Computed values

1. YCo2Ga2 (space group P4/nmm): DFT-r2SCAN maximum local spin magnetic moment μ_spin within a sphere 1.13 μB
2. Na2MoF8 (space group P1): DFT-r2SCAN volume per atom 12.7 Å^3/atom